First-principles data

PW91 predicts that La3BiAl2O9 [P4/mmm] has a calculated band-gap energy of 0.00 eV. HSE06@PBE predicts that InGaP2 [P3m1] has a calculated band-gap energy of 1.40 eV. In the lab, Ga0.5In0.5P (alloy, F-43m) shows a band gap of 1.85 eV (direct).